Calculated properties

Calculations on TaRu3C in #221 (compare: mixture) with PBEsol against the same mixture relaxed again yield a PBEsol energy relative to the mixture of competing phases of 181 meV/atom.